DFT results

1. Ba2Ga8Ru3 in C2/m: SCAN net magnetic moment μ 0.00 μ_B/atom
2. CPbZr2 MAX phase: r2SCAN net magnetic moment μ 0.00 μ_B/atom